First-principles data

r2SCAN+rVV10 predicts that ZnS, layered hexagonal, buckling suppressed by constraint, Mg dopant on 33.3% of cation sites (stress-free, one quasi-random Zn32Mg16S48 cell) has an average effective coordination number of Zn of 3.6, an average bond distance of Zn to its bonded neighbors of 2.339 Å, an average effective coordination number of Mg of 4.5, an average bond distance of Mg to its bonded neighbors of 2.487 Å, an average effective coordination number of S of 3.8 and an average bond distance of S to its bonded neighbors of 2.385 Å.